{"formula": "monoclinic Ti2La5O12", "sg": "#12", "case": "(001)-oriented surface, top layer LaO2, then 2 O and, on the other side, top layer La, then 2 O", "xc": "r2SCAN", "surface energy γ̄ (mean of top and bottom surfaces) [J m-2]": 0.97, "average tensile surface stress (τ11 + τ22)/2 [N/m]": 0.4}
{"formula": "tetragonal ZnCuPt2", "sg": "#139", "case": "(101)-oriented surface, top layer Zn, then Pt and, on the other side, top layer Pt, then Cu", "xc": "r2SCAN", "surface energy γ̄ (mean of top and bottom surfaces) [J m-2]": 2.04, "average tensile surface stress (τ11 + τ22)/2 [N/m]": 1.8}
{"formula": "rhombohedral Al8ZrSc3", "sg": "#160", "case": "(10-11)-oriented surface, top layer Sc, then 3 Al, Sc, Al and Zr and, on the other side, top layer Al, then Sc, 3 Al and Zr", "xc": "r2SCAN", "surface energy γ̄ (mean of top and bottom surfaces) [J m-2]": 1.52, "average tensile surface stress (τ11 + τ22)/2 [N/m]": 1.6}
{"formula": "ZnGeAsP", "sg": "I212121", "case": "(110) surface, ending in ZnGeAs2 over ZnGeP2 and, on the other side, ending in ZnGeP2 over ZnGeAs2", "xc": "r2SCAN", "surface energy γ̄ (mean of top and bottom surfaces) [J m-2]": 0.79, "offset of the empty surface band minimum below the bulk CBM [eV]": 0.59, "average tensile surface stress (τ11 + τ22)/2 [N/m]": 0.7}
{"formula": "hexagonal BiIn2", "sg": "#194", "case": "(0001)-oriented surface, top layer InBi, then In and, on the other side, top layer In, then InBi", "xc": "r2SCAN+rVV10", "surface energy γ̄ (mean of top and bottom surfaces) [J m-2]": 0.51, "average tensile surface stress (τ11 + τ22)/2 [N/m]": 0.5}
{"formula": "tetragonal Ir4MgCa2Ge3", "sg": "#115", "case": "(100)-oriented surface, top layer CaMgIr2Ge, then CaIr2Ge2 and, on the other side, top layer CaIr2Ge2, then CaMgIr2Ge", "xc": "r2SCAN", "surface energy γ̄ (mean of top and bottom surfaces) [J m-2]": 1.43, "average tensile surface stress (τ11 + τ22)/2 [N/m]": 1.5}
{"formula": "rhombohedral RuNi3La2", "sg": "#166", "case": "(01-12)-oriented surface, top layer 2 Ni, then La and, on the other side, top layer La, then NiRu", "xc": "r2SCAN", "surface energy γ̄ (mean of top and bottom surfaces) [J m-2]": 1.28, "average tensile surface stress (τ11 + τ22)/2 [N/m]": 2.5}
{"formula": "hexagonal Ti3Se4", "sg": "#176", "case": "(10-10)-oriented surface, top layer Ti, then Se and, on the other side, top layer Se, then Se and Se", "xc": "r2SCAN", "surface energy γ̄ (mean of top and bottom surfaces) [J m-2]": 0.62, "average tensile surface stress (τ11 + τ22)/2 [N/m]": 0.1}
{"formula": "rhombohedral ordered Sn0.25Ge0.75Te", "sg": "#160", "case": "(01-12)-oriented surface, top layer Sn, then 2 Te and, on the other side, top layer Ge, then 2 Te", "xc": "r2SCAN+rVV10", "surface energy γ̄ (mean of top and bottom surfaces) [J m-2]": 0.54, "average tensile surface stress (τ11 + τ22)/2 [N/m]": 0.5}
{"formula": "cubic ordered Mg0.75Cd0.25S", "sg": "#215", "case": "(110)-oriented surface, top layer MgCdS2, then Mg2S2 and, on the other side, top layer Mg2S2, then MgCdS2", "xc": "r2SCAN", "surface energy γ̄ (mean of top and bottom surfaces) [J m-2]": 0.62, "position of filled surface states above the valence band edge [eV]": 0.23, "average tensile surface stress (τ11 + τ22)/2 [N/m]": 0.0}
{"formula": "tetragonal SnInCuSe4", "sg": "#82", "case": "(001)-oriented surface, top layer a half-occupied layer of Sn, then 2 Se", "xc": "r2SCAN+rVV10", "surface energy γ̄ (mean of top and bottom surfaces) [J m-2]": 0.57, "average tensile surface stress (τ11 + τ22)/2 [N/m]": 0.9}
{"formula": "trigonal NiZnSrF6", "sg": "#163", "case": "(10-11)-oriented surface, top layer F (out of SrF2), then Zn, F, F, F and Ni and, on the other side, top layer F, then SrF (out of SrF2) and Zn", "xc": "r2SCAN+U", "surface energy γ̄ (mean of top and bottom surfaces) [J m-2]": 0.69, "position of filled surface states above the valence band edge [eV]": 0.45, "offset of the empty surface band minimum below the bulk CBM [eV]": 0.43, "average tensile surface stress (τ11 + τ22)/2 [N/m]": 0.1}
{"formula": "hexagonal scandium trialuminide", "sg": "#194", "case": "(10-11)-oriented surface, top layer Al, then Sc and, on the other side, top layer 2 Al, then ScAl3", "xc": "r2SCAN", "surface energy γ̄ (mean of top and bottom surfaces) [J m-2]": 1.38, "average tensile surface stress (τ11 + τ22)/2 [N/m]": 1.7}
{"formula": "hexagonal NiWP", "sg": "#189", "case": "(11-21)-oriented surface, top layer 2 P, then 2 W and, on the other side, top layer NiP, then W", "xc": "r2SCAN", "surface energy γ̄ (mean of top and bottom surfaces) [J m-2]": 1.71, "average tensile surface stress (τ11 + τ22)/2 [N/m]": 2.9}
{"formula": "monoclinic Pt4B3", "sg": "#15", "case": "(001)-oriented surface, top layer B, then Pt and, on the other side, top layer Pt, then B", "xc": "r2SCAN", "surface energy γ̄ (mean of top and bottom surfaces) [J m-2]": 1.55, "average tensile surface stress (τ11 + τ22)/2 [N/m]": 0.5}
{"formula": "orthorhombic V3SiC", "sg": "#63", "case": "(001)-oriented surface, top layer V, then C and, on the other side, top layer VSi, then V", "xc": "r2SCAN", "surface energy γ̄ (mean of top and bottom surfaces) [J m-2]": 2.72, "average tensile surface stress (τ11 + τ22)/2 [N/m]": 3.4}
{"formula": "orthorhombic ordered Hf1.5Ti0.5Sb", "sg": "#71", "case": "(101)-oriented surface, top layer a half-occupied layer of Hf, then Ti and, on the other side, top layer a half-occupied layer of Hf, then Sb", "xc": "r2SCAN", "surface energy γ̄ (mean of top and bottom surfaces) [J m-2]": 1.65, "average tensile surface stress (τ11 + τ22)/2 [N/m]": 0.5}
{"formula": "hexagonal Zn3Pt2NiY3", "sg": "#189", "case": "(10-10)-oriented surface, top layer a half-occupied layer of Zn, then Pt and, on the other side, top layer a half-occupied layer of Zn, then YNiZn", "xc": "r2SCAN", "surface energy γ̄ (mean of top and bottom surfaces) [J m-2]": 1.34, "average tensile surface stress (τ11 + τ22)/2 [N/m]": 0.3}
{"formula": "Ba5Ga5Sn", "sg": "P-6m2", "case": "(10-10) surface, ending in 2 Ba over 2 Ga and, on the other side, ending in Ga over Ba2Sn", "xc": "r2SCAN", "surface energy γ̄ (mean of top and bottom surfaces) [J m-2]": 0.66, "average tensile surface stress (τ11 + τ22)/2 [N/m]": 0.2}
{"formula": "orthorhombic Ga3Ba3Si", "sg": "#44", "case": "(101)-oriented surface, top layer Ba, then Si and, on the other side, top layer Ga, then Ba, Ga, Ba and Ga", "xc": "r2SCAN", "surface energy γ̄ (mean of top and bottom surfaces) [J m-2]": 0.71, "average tensile surface stress (τ11 + τ22)/2 [N/m]": 0.2}
{"formula": "hexagonal ordered LaCuGe0.5Si0.5", "sg": "#187", "case": "(10-10)-oriented surface, top layer CuGe, then CuSi and, on the other side, top layer 2 La, then CuSi", "xc": "r2SCAN", "surface energy γ̄ (mean of top and bottom surfaces) [J m-2]": 1.64, "average tensile surface stress (τ11 + τ22)/2 [N/m]": 1.0}
{"formula": "Cd7ZnTe8", "sg": "F-43m", "case": "(210) surface, ending in Te (out of 3 Te) over Te and, on the other side, ending in 2 Te (out of 3 Te) over Cd3Zn", "xc": "r2SCAN+rVV10", "surface energy γ̄ (mean of top and bottom surfaces) [J m-2]": 0.57, "position of filled surface states above the valence band edge [eV]": 0.76, "average tensile surface stress (τ11 + τ22)/2 [N/m]": 0.2}
{"formula": "cubic strontium molybdenum trioxide", "case": "(111)-oriented surface, top layer SrO3, then Mo and, on the other side, top layer Mo, then SrO3", "xc": "r2SCAN", "surface energy γ̄ (mean of top and bottom surfaces) [J m-2]": 1.79, "average tensile surface stress (τ11 + τ22)/2 [N/m]": 0.3}
{"formula": "ε1-Cu3Ge", "sg": "Pmmn", "case": "(010) surface, ending in 2 Cu over CuGe and, on the other side, ending in CuGe over 2 Cu", "xc": "r2SCAN", "surface energy γ̄ (mean of top and bottom surfaces) [J m-2]": 1.29, "average tensile surface stress (τ11 + τ22)/2 [N/m]": 0.9}